Simulation summary

C₉F₂KNb₂Sc₄Zr₄ (R3̄m); r2SCAN+rVV10; shear modulus 103 GPa; Young's modulus 257 GPa
MgNd₂NiO₆ (P2₁/c); DFT-r2SCAN; shear modulus 90 GPa; Young's modulus 227 GPa
Mg6Nb21C26 (Fm-3m); DFT (LDA); net moment 0.00 μB per atom
MnNi3Al4 (P4/mmm), neutral Mn vacancy; DFT-r2SCAN; change of the net moment by a vacancy 3.43 μB
AlBe₃CoLaO₇ (P31c), neutral O monovacancy (V_O), O-rich chemical potentials; r2SCAN+U; defect formation energy 6.33 eV
BiGaO₃ (Cmc2₁); DFT-r2SCAN; electronic permittivity by r2SCAN 5.19
InLiMg₂O₅Zn (Cm); DFT-r2SCAN; energy of formation -2.27 eV per atom
ReSc₁₇Zr₁₈ (C2); DFT-PBEsol; volume 22.4 Å³ per atom
Bi₇ILa₈O₃₂ (P1); DFT-HSE06; computed band gap 1.25 eV
Si2O(BO3)2 (Cm), (001) surface; r2SCAN+rVV10 (remark: may be polar); surface energy 2.21 J/m²
AlO₄V (C2/m), Cu at an interstitial site (Cuᵢ); DFT-r2SCAN (remark: may include the filling of a band); binding energy of one added Cu atom -1.45 eV
Ti2GaGeC (Pnma); DFT-r2SCAN; volume 14.7 Å³ per atom
NiO₄W (I4₁md); r2SCAN+U (remark: the magnetic order is undecided); net moment 0.33 μB per atom
AlO₆TaTh (P2₁2₁2₁); DFT-HSE06; net moment 0.00 μB per atom
F₃K₄Sn (I4̄3m); DFT-r2SCAN; bulk modulus 25 GPa
MoTe₄W₂ (P1̄); r2SCAN+rVV10; density 8.99 g/cm³; energy above competing phases 44 meV/atom; cohesive energy 4.82 eV/atom; states at Fermi level 0.33 per eV per atom
Cu₂Lu₂O₅ (Pna2₁); r2SCAN+U+rVV10; computed least direct gap 2.08 eV
MgO₃Zr (R3c); DFT-r2SCAN; density 4.73 g/cm³; energy above competing phases 48 meV/atom; cohesive energy 6.57 eV/atom
Ba₂Si₄Sr (P4₂/mnm), (221) surface plane; DFT-r2SCAN; surface energy 0.65 J/m²
C₃Cr₄N (P6̄m2); DFT-PBEsol; shear modulus 292 GPa; Young's modulus 696 GPa
Cu₂Ga₂MoO₁₆W₃ (Pc); a search for surface states (r2SCAN) (remark: may differ on a face or cut of like energy); computed reach of empty surface states into the gap 0.00 eV; computed reach of filled surface states into the gap 0.00 eV; computed part of the gap that surface states fill 0.00 eV
Sn3Nb7O20 (C2/c); DFT-r2SCAN; density 5.68 g/cm³; energy above competing phases 15 meV/atom; cohesive energy 6.32 eV/atom; states at Fermi level 0.14 per eV per atom
Ga₂O₂Sc (R3̄m); DFT-r2SCAN; net moment 0.00 μB per atom
Ni₉Pt (P4/nmm); DFT-r2SCAN; density 10.79 g/cm³; energy above competing phases 61 meV/atom; cohesive energy 4.73 eV/atom; states at Fermi level 1.22 per eV per atom
Mg3ZnO4 (R-3m); DFT-HSE06; energy of formation -2.45 eV per atom
CaO₅Te₂ (P4₂/nbc); DFT-r2SCAN; shear modulus 26 GPa; Young's modulus 65 GPa
O₆SnV₂ (P3̄1m); DFT-r2SCAN; volume 10.4 Å³ per atom
Al₂AsSb (Pmn2₁); r2SCAN+rVV10; shear modulus 36 GPa; Young's modulus 92 GPa
Zn5Al8 (I4/m); DFT-r2SCAN; energy of formation 0.04 eV per atom
MoOsB2 (Pmc21); DFT-r2SCAN; energy of formation -0.17 eV per atom
CrPt4Ga2 (Ibam); DFT-r2SCAN; lead of parallel spins over the best other order -178 meV per magnetic atom
Ba₅NaRbSc₄Sn₄ (I4mm), element: Sn; r2SCAN+rVV10; range of the isomer shifts of ¹¹⁹Sn's sites 0.02 mm/s; quadrupole splitting of ¹¹⁹Sn 0.75 mm/s